Calculated properties

[HSE06] MoOCl3 (space group P-421m): net spin moment = 0.00 μ_B/atom
[r²SCAN+rVV10] CuTaWO7 (space group P1): net spin moment = 0.03 μ_B/atom
[r2SCAN] InW4O4 (space group R-3m): ΔH_f = -1.30 eV per atom
[r²SCAN+rVV10] Co2FeRuS5 (space group I-4): net spin moment = 0.00 μ_B/atom
[r2SCAN] Mn4AsPo3 (space group P-6m2): modulus of elasticity in shear = 18 GPa, elastic modulus = 48 GPa
[r²SCAN+U+rVV10] CuFeRh2O5 (space group P-6m2): ΔH_f = -1.09 eV per atom
[r²SCAN+rVV10] Cr3OsO6F2 (space group P2) (remark: with spin-orbit coupling): ΔE vs. competing phases = 51 meV/atom
[r²SCAN+rVV10] WTe2 (space group Pmn21): ρ_calc = 9.23 g cm⁻³, ΔE vs. competing phases = -72 meV/atom, cohesive energy (E_coh) = 4.58 eV per atom, N(E_F) = 0.13 per eV per atom [expt.: density 9.4 g/cm³]